DFT results

vdW-DF3-opt2 run on Sc2GaZr3N6 in C2/m finished: electronic density of states near the Fermi level (within about 0.4 eV) = 0.255 states/eV per atom, energy of mixing ΔE_mix (reference states: ScZrN2 and GaZrN2, both in space group P4/mmm) = 24.49 meV per atom